compound; symmetry; functional; formation energy [eV per atom]
Zr4SnS8; R-3m, no. 166; DFT-r2SCAN; -1.59
FrLiAl4Sb2Te4; C2, no. 5; r2SCAN+D4; -0.66
Mg8V15O29(BO3); P1, no. 1; r2SCAN+U; -2.67
YCuTe2; P3m1; r2SCAN+rVV10; -1.05
Th4Co17Ir3; P-62m, no. 189; DFT-r2SCAN; -0.21
La4N2F; P-3m1, no. 164; DFT-PBEsol; -1.62
Ca3MoO6; R3, no. 146; r2SCAN+U; -2.89
LiMg4CoF12; P2_1, no. 4; DFT-r2SCAN; -3.39
CsAsO3; P21/c; r2SCAN+rVV10; -1.72
Zr2FeSi2; C2/m, no. 12; DFT-r2SCAN; -0.80
Co16SnSi15; R3, no. 146; DFT-r2SCAN; -0.40
Ti9Ta3Pd16; P4/mmm, no. 123; DFT-r2SCAN; -0.55
La4Au2Bi; I-42d, no. 122; r2SCAN+rVV10; -0.81
VSi2O6; P-1, no. 2; r2SCAN+U; -2.88
La3Ta2N6; I4/mmm; DFT-r2SCAN; -1.65
Sc8InSe6S6; C2/m; DFT-r2SCAN; -1.94